When eta-manganese(II) nitride (I4/mmm, tetragonal) is calculated with r²SCAN, the incompressibility is 138 GPa.

When tetragonal barium molybdate is calculated with vdW-DF-cx, the magnetization M is 0.00 μ_B/atom.

When AgCd2InS4 (Pmn21, orthorhombic) is calculated with the study of doping limits (r2SCAN+rVV10, against HSE06's band edges), the n-type pinning energy below the CBM is 0.32 eV and the p-type doping limit above the VBM is 0.74 eV.

We ran r²SCAN on alumotantite (aluminum tantalate) and found that its shear modulus is 143 GPa and its Young's modulus is 363 GPa.